Calculated properties

## MgO (space group Fm-3m), Ga on Mg's site, charge -1, atom: Ga with 6 O at 2.30 to 2.32 Å and 8 Mg at 2.96 to 2.97 Å, part of the defect
HSE06 ΔSCF on r2SCAN geometries results
remark: such values missed their lab check, which had only other elements
core-level Ga 2p binding-energy shift (relative to Ga on Mg's site at charge +1): -2.81 eV

## amorphous In-Ga-Zn oxide (In:Ga:Zn = 1:2:1), Ga atom (neighbours O at 1.84, 1.86, 1.97 and 2.06 Å; H at 1.66 Å; nearest metal In at 3.20 Å; 1.66 Å from the defect) at an O vacancy holding one H (charge -1; as H on metal; the missing O was bonded to 1 In, 2 Ga and 1 Zn; nearest metals Ga at 1.8 Å, In at 2.0 Å, In at 2.2 Å, Zn at 2.5 Å and In at 3.2 Å)
LAK ΔSCF on r2SCAN geometries results
remark: not checked against measurements; a learned potential made the glass; the structure isn't a minimum in HSE06; metals trap two of the electrons, and in HSE06 such forms are almost never as stable as charge +1; without the cell's charged background, about 0.2 eV higher per unit of positive charge
core-level Ga 2p binding-energy shift (relative to its element's mean in the defect-free film): -0.36 eV

## amorphous InGaZnO4, Ga atom (neighbours O at 1.86, 1.90 and 1.90 Å; H at 1.54 Å; nearest metal Ga at 3.16 Å; 1.54 Å from the defect) at an O vacancy holding one H (charge -1; as H on metal; the missing O was bonded to 1 In and 2 Ga; nearest metals Ga at 1.5 Å, Zn at 1.6 Å, Zn at 2.3 Å, Ga at 2.5 Å and Ga at 3.0 Å)
HSE06 ΔSCF on r2SCAN geometries results
remark: not checked against measurements; a learned potential made the glass; metals trap two of the electrons, and in HSE06 such forms are almost never as stable as charge +1; without the cell's charged background, about 0.2 eV higher per unit of positive charge
core-level Ga 2p binding-energy shift (relative to its element's mean in the defect-free film): 0.14 eV

## amorphous In-Ga-Zn oxide (In:Ga:Zn = 1:1:4), nearest metal to an H on metal at an O vacancy holding one H (charge +1)
HSE06 ΔSCF on r2SCAN geometries results
remark: not checked against measurements; a learned potential made the glass; without the cell's charged background, about 0.2 eV higher per unit of positive charge; some sites include a lasting rearrangement of the glass
core-level Ga 2p binding-energy shift (relative to its element's mean in the defect-free film, mean over 5 sites where that is Ga): 0.34 eV
core-level Ga 2p binding-energy shift (relative to its element's mean in the defect-free film, lowest of 5 sites where that is Ga): 0.11 eV
core-level Ga 2p binding-energy shift (relative to its element's mean in the defect-free film, highest of 5 sites where that is Ga): 0.65 eV
core-level Zn 2p binding-energy shift (relative to its element's mean in the defect-free film, mean over 6 sites where that is Zn): 0.37 eV
core-level Zn 2p binding-energy shift (relative to its element's mean in the defect-free film, lowest of 6 sites where that is Zn): 0.13 eV
core-level Zn 2p binding-energy shift (relative to its element's mean in the defect-free film, highest of 6 sites where that is Zn): 0.63 eV

## bilayer of a-HfO2 on top of a-InGa3Zn2O8, Ga atom (bonded to 3 O at 1.75 to 1.83 Å and 1 F at 1.92 Å; bonded to the added F; 1.1 Å into the amorphous InGa3Zn2O8 from the interface) at an O vacancy with added F (charge +1; 0.8 Å into the amorphous InGa3Zn2O8 from the interface) in a stack
PBEsol ΔSCF on HSE06 geometries results
remark: atoms' shifts narrowly missed their lab check; one small model of the interface; includes a wider rearrangement of the stack
core-level Ga 2p binding-energy shift (relative to the same atom without the defect): 0.72 eV
initial-state part of the Ga 2p shift (relative to the same atom without the defect): 0.63 eV
final-state (screening) part of the Ga 2p shift (relative to the same atom without the defect): 0.09 eV

## amorphous mixed oxide of indium, gallium and zinc in the atomic proportions 2:1:1, Ga atom (with a share of the trapped electrons; neighbours O at 1.85, 1.94 and 2.01 Å; nearest metal Ga at 2.64 Å; 1.59 Å from the defect) at an O vacancy (charge 0; the missing O was bonded to 1 In and 2 Ga; nearest metals Ga at 1.6 Å, Ga at 1.6 Å, In at 2.1 Å, Zn at 3.2 Å and In at 3.2 Å)
LAK ΔSCF on r2SCAN geometries results
remark: not checked against measurements; a learned potential made the glass
core-level Ga 2p binding-energy shift (relative to its element's mean in the defect-free film): -0.21 eV

## β-gallium(III) oxide, hydrogen at an interstitial site, charge +1, atom: Ga with 4 O at 1.80 to 1.94 Å, 2.4 Å from the defect
PBEsol ΔSCF on r2SCAN geometries results
remark: such values missed their lab check, which had only other elements
core-level Ga 2p binding-energy shift (relative to the same site in the perfect crystal): 0.68 eV
core-level Ga 2p binding-energy shift (relative to the mean over Ga's sites in the perfect crystal): 0.75 eV

## amorphous In-Ga oxide (In:Ga = 1:1), Ga atom (with a share of the trapped electrons; neighbours O at 1.88, 1.88 and 1.88 Å; nearest metal In at 2.97 Å; 1.67 Å from the defect) at an O vacancy (charge 0; the missing O was bonded to 2 In and 1 Ga; nearest metals Ga at 1.7 Å, In at 1.9 Å, In at 2.0 Å, Ga at 3.7 Å and In at 3.7 Å)
r2SCAN ΔSCF results
remark: not checked against measurements; a learned potential made the glass; the structure isn't a minimum in HSE06
core-level Ga 2p binding-energy shift (relative to its element's mean in the defect-free film): -0.37 eV

## fully strained GaP epilayer on (001)-oriented silicon, Ga atom (bonded to 2 Si at 2.36 Å and 2 P at 2.41 Å; at the interface) in a stack
r2SCAN ΔSCF on HSE06 geometries results
remark: atoms' shifts narrowly missed their lab check; one small model of the interface
core-level Ga 2p binding-energy shift (relative to the mean line inside the GaP): -0.71 eV

## amorphous mixed oxide of indium, gallium and zinc in the atomic proportions 1:4:1, metal with a share of the trapped electrons at an O vacancy (charge 0)
LAK ΔSCF on r2SCAN geometries results
remark: not checked against measurements; a learned potential made the glass; some sites include a lasting rearrangement of the glass
core-level Ga 2p binding-energy shift (relative to its element's mean in the defect-free film, mean over 13 sites where that is Ga): -0.29 eV
core-level Ga 2p binding-energy shift (relative to its element's mean in the defect-free film, lowest of 13 sites where that is Ga): -0.98 eV
core-level Ga 2p binding-energy shift (relative to its element's mean in the defect-free film, highest of 13 sites where that is Ga): 0.11 eV
scatter (1σ) of the core-level Ga 2p binding-energy shift (over 13 sites where that is Ga): 0.27 eV
core-level Ga 2p binding-energy shift (relative to its element's mean in the defect-free film, mean over the 9 sites where it's bonded to 3 O): -0.28 eV
core-level Ga 2p binding-energy shift (relative to its element's mean in the defect-free film, mean over the 4 sites where it's bonded to 4 O): -0.30 eV

## amorphous mixed oxide of indium, gallium and zinc in the atomic proportions 1:1:2, Ga atom (neighbours O at 1.89, 1.94, 1.94, 1.95 and 2.13 Å; nearest metal Zn at 2.80 Å; 1.7 Å from the defect) at an O vacancy (charge +2; the missing O was bonded to 2 Ga and 1 Zn; nearest metals Ga at 1.7 Å, Zn at 1.9 Å, Ga at 1.9 Å, Zn at 3.3 Å and In at 3.3 Å)
r2SCAN ΔSCF results
remark: not checked against measurements; a learned potential made the glass; the structure isn't a minimum in HSE06; includes a lasting rearrangement of the glass; without the cell's charged background, about 0.2 eV higher per unit of positive charge
core-level Ga 2p binding-energy shift (relative to its element's mean in the defect-free film): 0.44 eV

## bilayer of a-SiO2 on top of a-InGaZnO4, Ga atom (bonded to 5 O at 1.91 to 1.97 Å; 0.3 Å into the amorphous InGaZnO4 from the interface) in a stack
HSE06 ΔSCF results
remark: atoms' shifts narrowly missed their lab check; one small model of the interface
core-level Ga 2p binding-energy shift (relative to the mean line inside the amorphous InGaZnO4): 0.48 eV

## amorphous mixed oxide of indium, gallium and zinc in the atomic proportions 1:3:6, Ga atom (neighbours O at 1.87, 1.94 and 1.94 Å; H at 1.59 Å; nearest metal Zn at 2.81 Å; 1.59 Å from the defect) at interstitial H (charge -1; as H on metal; nearest metals Ga at 1.6 Å, Ga at 2.3 Å, Zn at 2.6 Å, Zn at 3.1 Å and Zn at 3.3 Å)
LAK ΔSCF on r2SCAN geometries results
remark: not checked against measurements; a learned potential made the glass; usually not the lowest form at this charge; without the cell's charged background, about 0.2 eV higher per unit of positive charge
core-level Ga 2p binding-energy shift (relative to its element's mean in the defect-free film): -0.18 eV

## SiO2 on the polar faces of GaN, Ga atom (bonded to 3 N at 1.87 to 1.88 Å; 2.4 Å from the defect's centre; 5.7 Å into the GaN from the interface at the Ga face (0001) of GaN) (the higher in binding energy of 2 such) at an N vacancy (charge +3; 5.9 Å into the GaN from the interface at the N face (000-1) of GaN) in a stack
HSE06 ΔSCF results
remark: atoms' shifts narrowly missed their lab check; one small model of the interface; not converged with the cell's size
core-level Ga 2p binding-energy shift (relative to the mean line inside the GaN without the defect): 1.87 eV

## wurtzite gallium(III) nitride, defect pair of an oxygen atom occupying a nitrogen lattice site and a germanium atom occupying a gallium lattice site, charge 0, atom: Ga with 1 O at 1.89 Å and 3 N at 1.94 to 1.95 Å, 1.9 Å from the defect
r2SCAN ΔSCF results
remark: such values missed their lab check, which had only other elements
core-level Ga 2p binding-energy shift (relative to the perfect crystal): 0.16 eV
initial-state part of the Ga 2p shift (relative to the perfect crystal): 0.13 eV
final-state (screening) part of the Ga 2p shift (relative to the perfect crystal): 0.03 eV

## a-Ga-Zn-O (cation ratio Ga:Zn = 5:1), Ga atom (neighbours O at 1.82, 1.83, 1.88 and 2.03 Å; nearest metal Ga at 2.73 Å; 1.92 Å from the defect) at an O vacancy (charge +2; the missing O was bonded to 3 Ga and 1 Zn; nearest metals Ga at 1.9 Å, Zn at 2.4 Å, Ga at 2.4 Å, Ga at 2.5 Å and Ga at 3.2 Å)
r2SCAN ΔSCF results
remark: not checked against measurements; a learned potential made the glass; without the cell's charged background, about 0.2 eV higher per unit of positive charge
core-level Ga 2p binding-energy shift (relative to its element's mean in the defect-free film): 1.01 eV

## amorphous In-Ga oxide (In:Ga = 1:2), Ga atom (neighbours O at 1.87, 1.97, 2.03 and 2.10 Å; H at 1.55 Å; nearest metal Ga at 2.78 Å; 1.55 Å from the defect) at interstitial H (charge -1; as H on metal; nearest metals Ga at 1.5 Å, Ga at 2.2 Å, Ga at 2.8 Å, Ga at 3.1 Å and Ga at 3.7 Å)
HSE06 ΔSCF on r2SCAN geometries results
remark: not checked against measurements; a learned potential made the glass; usually not the lowest form at this charge; includes a lasting rearrangement of the glass; without the cell's charged background, about 0.2 eV higher per unit of positive charge
core-level Ga 2p binding-energy shift (relative to its element's mean in the defect-free film): -0.57 eV

## amorphous mixed oxide of indium, gallium and zinc in the atomic proportions 1:3:2, Ga atom (neighbours O at 1.85, 1.89, 1.97 and 2.20 Å; H at 1.71 Å; nearest metal Ga at 2.82 Å; 1.71 Å from the defect) at an O vacancy holding one H (charge +1; as H on metal; the missing O was bonded to 1 In, 1 Ga and 1 Zn; nearest metals Zn at 1.7 Å, Ga at 2.0 Å, In at 2.6 Å, Ga at 3.1 Å and Ga at 3.2 Å)
HSE06 ΔSCF on r2SCAN geometries results
remark: not checked against measurements; a learned potential made the glass; without the cell's charged background, about 0.2 eV higher per unit of positive charge
core-level Ga 2p binding-energy shift (relative to its element's mean in the defect-free film): 0.44 eV

## a-SiO2/β-Ga2O3(-201), Ga atom (bonded to 4 O at 1.81 to 1.94 Å; 0.6 Å into the β-Ga2O3 from the interface) in a stack
r2SCAN ΔSCF on HSE06 geometries results
remark: atoms' shifts narrowly missed their lab check; one small model of the interface
core-level Ga 2p binding-energy shift (relative to the mean line inside the β-Ga2O3): 0.20 eV

## a-Ga-Zn-O (cation ratio Ga:Zn = 1:2), Ga atom (with a share of the trapped electrons; neighbours O at 1.82, 1.89 and 1.89 Å; nearest metal Ga at 2.52 Å; 1.57 Å from the defect) at an O vacancy (charge 0; the missing O was bonded to 2 Ga and 1 Zn; nearest metals Ga at 1.5 Å, Ga at 1.6 Å, Zn at 2.0 Å, Zn at 2.7 Å and Zn at 3.6 Å)
r2SCAN ΔSCF results
remark: not checked against measurements; a learned potential made the glass
core-level Ga 2p binding-energy shift (relative to its element's mean in the defect-free film): -0.34 eV

## amorphous mixed oxide of indium, gallium and zinc in the atomic proportions 2:3:1, Ga atom (with a share of the trapped electrons; neighbours O at 1.83, 1.88 and 1.94 Å; nearest metal Ga at 2.48 Å; 1.69 Å from the defect) at an O vacancy (charge 0; the missing O was bonded to 1 In and 2 Ga; nearest metals Ga at 1.4 Å, Ga at 1.7 Å, In at 2.3 Å, Ga at 3.5 Å and Zn at 3.6 Å)
HSE06 ΔSCF on r2SCAN geometries results
remark: not checked against measurements; a learned potential made the glass
core-level Ga 2p binding-energy shift (relative to its element's mean in the defect-free film): -0.33 eV

## cassiterite (stannic oxide), defect pair of hydrogen at an interstitial site and a gallium atom occupying a tin lattice site, charge 0, atom: Ga with 6 O at 1.89 to 2.24 Å, part of the defect
PBEsol ΔSCF on r2SCAN geometries results
remark: such values missed their lab check, which had only other elements
core-level Ga 2p binding-energy shift (relative to Ga on Sn's site at charge -1): 0.52 eV

## amorphous In-Ga-Zn oxide (In:Ga:Zn = 2:1:3), Ga atom (neighbours O at 1.86, 1.91, 1.96, 1.99 and 2.02 Å; nearest metal Ga at 2.94 Å), defect-free, quenched sample 1
r2SCAN ΔSCF results
remark: not checked against measurements; a learned potential made the glass
core-level Ga 2p binding-energy shift (relative to its element's mean in the defect-free film): 0.03 eV

## amorphous In-Ga-Zn oxide (In:Ga:Zn = 2:1:2), Ga atom (with a share of the trapped electrons; neighbours O at 1.90, 1.91 and 1.92 Å; nearest metal Ga at 2.57 Å; 1.36 Å from the defect) at an O vacancy (charge 0; the missing O was bonded to 2 Ga and 1 Zn; nearest metals Ga at 1.4 Å, Ga at 1.7 Å, Zn at 2.0 Å, Zn at 3.0 Å and In at 3.2 Å)
r2SCAN ΔSCF results
remark: not checked against measurements; a learned potential made the glass
core-level Ga 2p binding-energy shift (relative to its element's mean in the defect-free film): -0.02 eV